First-principles data

O in place of one Ni atom 2.0 Å below the ferromagnetic Ni(111) surface (O relaxes off the site) was studied in rev-vdW-DF2 (remark: this method missed its lab check on pure metals; metastable, as the impurity lies over 1 eV lower away from the site), where its O-for-Ni replacement energy (reservoirs: gaseous H<sub>2</sub>O minus H<sub>2</sub>, ferromagnetic bulk Ni) equals 2.80 eV and its seg. energy (ref. like site at depth 4.0 Å, negative favors this site) equals -0.21 eV.
Within r2SCAN+rVV10 on rescaled rev-vdW-DF2 geometries, Zr substituting for one Ru atom at a depth of 1.3 Å in Al-terminated RuAl(100) (remark: the same calculation in rev-vdW-DF2 missed its lab check on pure metals) is found to have a substitution energy of Zr for Ru relative to bulk Zr and bulk Ru of 1.43 eV and a seg. energy (ref. like site at depth 4.3 Å, negative favors this site) of 1.17 eV.
the RhAl(110) slab with one Mg atom substituted at the Al site 4.3 Å below its Al/Rh-terminated surface was studied in BEEF-vdW on rescaled rev-vdW-DF2 geometries (remark: the same calculation in rev-vdW-DF2 missed its lab check on pure metals), where its substitution energy of Mg for Al relative to bulk Mg and bulk Al equals 0.74 eV.
Within r2SCAN+rVV10 on rescaled rev-vdW-DF2 geometries, the Ni/Si-terminated NiSi(010) slab with B substituted for one of its top-layer Si atoms (unit cell with b < a < c) (remark: the same calculation in rev-vdW-DF2 missed its lab check on pure metals; run without spin, though it may be magnetic) is found to have a ΔE<sub>sub</sub> (B from BH<sub>3</sub>(g) − 3/2 H<sub>2</sub>(g), Si to Si(s)) of -0.13 eV and a seg. energy (ref. like site at depth 5.0 Å, negative favors this site) of -0.33 eV.
In substituting for one Co atom at a depth of 3.8 Å in Si-terminated CoSi<sub>2</sub>(111) was studied in rev-vdW-DF2 (remark: this method missed its lab check on pure metals; the thin clean slab is slightly more stable with its upper planes slid; metastable, as a structure with a displaced host atom lies lower), where its substitutional formation energy E<sub>f</sub> (μ_In from gaseous InH<sub>3</sub> minus 3/2 H<sub>2</sub>, μ_Co from ferromagnetic solid Co) equals 1.92 eV.
Within BEEF-vdW on rescaled rev-vdW-DF2 geometries, one oxygen atom replacing silicon in the outermost plane of the silicon-terminated (111) face of TiSi<sub>2</sub> in the C54 structure (lattice parameters a < b < c, O moves off the lattice site on relaxation) (remark: the same calculation in rev-vdW-DF2 missed its lab check on pure metals; the clean surface is partly reconstructed) is found to have an E<sub>f</sub>(O_Si) referenced to H<sub>2</sub>O(g) − H<sub>2</sub>(g) and solid Si of -0.80 eV and a seg. energy (ref. like site at depth 4.4 Å, negative favors this site) of -2.68 eV.
Within rev-vdW-DF2, Ta in place of one Si atom in the top plane of the Si-terminated PtSi(011) surface (axes b < a < c, Ta relaxes off the site) (remark: this method missed its lab check on pure metals; a host atom moved far off its site) is found to have a substitution energy of Ta for Si relative to bulk Ta and bulk Si of 2.46 eV and a seg. energy (ref. like site at depth 5.1 Å, negative favors this site) of 0.59 eV.
a ferromagnetic Co(0001) slab with one Ru-for-Co substitution 1.9 Å below the surface was studied in RPBE on rescaled rev-vdW-DF2 geometries (remark: the same calculation in rev-vdW-DF2 missed its lab check on pure metals), where its Ru-on-Co substitutional formation energy E<sub>form</sub> with chemical potentials from the elemental solids (Co ferromagnetic) equals 0.76 eV and its seg. energy (ref. like site at depth 4.0 Å, negative favors this site) equals 0.09 eV.